crystal, system, functional, remark, result
gaseous AuBr3⁺, "doublet, rearranged, cation of: gold tribromide", ωB97X-D3(BJ), -, zero-point energy EZP 0.058 eV
gaseous TiHCl⁺, "doublet, cation of: chlorohydridotitanium", ωB97X-D3(BJ), -, zero-point energy EZP 0.175 eV
gaseous ReO2(NMe2), name: (dimethylamido)dioxorhenium, ωB97X-D3(BJ), -, zero-point energy EZP 2.437 eV
gaseous Y(SiH3)3⁺, "doublet, rearranged, cation of: tris(silyl)yttrium", ωB97X-D3(BJ), -, zero-point energy EZP 2.022 eV
gaseous SiF3Cl, name: chlorotrifluorosilane, ωB97X-D3(BJ), -, zero-point energy EZP 0.308 eV; harmonic wavenumber of the lowest-frequency vibration 218 cm^-1; highest harmonic vibrational frequency 1009 cm^-1
gaseous Al(EtCp)Me⁺, "singlet, cation of: (ethylcyclopentadienyl)(methyl)aluminium", ωB97X-D3(BJ), -, zero-point energy EZP 4.863 eV
gaseous Rh(NMe2)3⁺, "doublet, cation of: tris(dimethylamido)rhodium", ωB97X-D3(BJ), a structure keeps a stray imaginary mode, zero-point energy EZP 6.721 eV
gaseous SiS⁺, "doublet, cation of: silicon monosulfide", ωB97X-D3(BJ), -, zero-point energy EZP 0.039 eV; harmonic frequency ωe 628 cm^-1
gaseous Zr(NEtMe)3⁺, "singlet, rearranged, cation of: tris(ethylmethylamido)zirconium", ωB97X-D3(BJ), -, zero-point energy EZP 9.068 eV
gaseous TiCl2(OEt)⁺, "singlet, cation of: dichloro(ethoxo)titanium", ωB97X-D3(BJ), -, zero-point energy EZP 2.015 eV
gaseous VF4⁺, "singlet, cation of: vanadium tetrafluoride", ωB97X-D3(BJ), -, zero-point energy EZP 0.306 eV; harmonic wavenumber of the lowest-frequency vibration 230 cm^-1; highest harmonic vibrational frequency 954 cm^-1
gaseous GeEtCl2⁺, "singlet, cation of: dichloro(ethyl)germanium", ωB97X-D3(BJ), -, zero-point energy EZP 1.876 eV
gaseous Pt(CO)2(PH3)⁻, "doublet, anion of: dicarbonyl(phosphine)platinum", ωB97X-D3(BJ), -, zero-point energy EZP 1.154 eV
gaseous PH(tBu)⁻, "singlet, anion of: (tert-butyl)hydridophosphorus", ωB97X-D3(BJ), -, zero-point energy EZP 3.508 eV
gaseous SnCp2⁺, "doublet, rearranged, cation of: bis(cyclopentadienyl)tin", ωB97X-D3(BJ), -, zero-point energy EZP 4.502 eV
gaseous InMe2(acac)⁺, "doublet, cation of: (acetylacetonato)dimethylindium", ωB97X-D3(BJ), -, zero-point energy EZP 4.983 eV